Simulation summary

| formula | symmetry | case | theory | work function [eV] |
|---|---|---|---|---|
| (100) Sc₄AsS₃ surface | I4/mmm | 7.8 Å thick film | WC | 2.95 |